First-principles data

Crystal, Symmetry, Theory, Result
FeInNpO₆, P4₂nm, r2SCAN+U, saturation magnetisation μ_0M_s 0.62 T
HgCrMoF₆, P3̄1c, r2SCAN+U, saturation magnetisation μ_0M_s 0.36 T
FePt₅Cu₂, I4/mmm, r²SCAN, saturation magnetisation μ_0M_s 0.55 T; spin polarization ratio at the Fermi level -26 %
Y2MnGa3, P63/mmc, r²SCAN, saturation magnetisation μ_0M_s 0.34 T; spin polarization ratio at the Fermi level 21 %
Ag₂CuF₅, Pbam, r2SCAN+U, saturation magnetisation μ_0M_s 0.24 T; spin polarization ratio at the Fermi level -100 %
Sc₄Ir₃Ga, P4/mmm, r²SCAN, saturation magnetisation μ_0M_s 0.015 T; spin polarization ratio at the Fermi level 22 %
Rb₄KHg₃F₁₂, Im3̄m, r²SCAN, saturation magnetisation μ_0M_s 0.030 T; spin polarization ratio at the Fermi level -99 %
GdAlCl6, C2, r2SCAN+rVV10, saturation magnetisation μ_0M_s 0.39 T
Ti3Au2Ga, P4/mmm, r²SCAN, saturation magnetisation μ_0M_s 0.096 T; spin polarization ratio at the Fermi level 6 %
Fe(SO₄)₂, R3, r2SCAN+U, saturation magnetisation μ_0M_s 0.21 T
Sc₆Fe₂Zn, Immm, r²SCAN, saturation magnetisation μ_0M_s 0.12 T; spin polarization ratio at the Fermi level -15 %
NpPu₄O₁₀, I4/m, r2SCAN+U, saturation magnetisation μ_0M_s 1.12 T
ScFeP, P6̄2m, r²SCAN, saturation magnetisation μ_0M_s 0.13 T; spin polarization ratio at the Fermi level -34 %
ZrNiPt₆, C2/m, r²SCAN, saturation magnetisation μ_0M_s 0.10 T; spin polarization ratio at the Fermi level 3 %
Sc₆GaSb₂, P6̄2m, r²SCAN, saturation magnetisation μ_0M_s 0.33 T; spin polarization ratio at the Fermi level -53 %
RbCaUI₆, P3̄1c, r2SCAN+U, saturation magnetisation μ_0M_s 0.077 T